Calculated properties

| formula | symmetry | functional | computed monolayer band gap [eV] |
|---|---|---|---|
| SrSI | C2/m, monoclinic | hybrid DFT (HSE06) | 3.75 |
| PaOSeI | R3m, rhombohedral | hybrid DFT (HSE06) | 1.71 |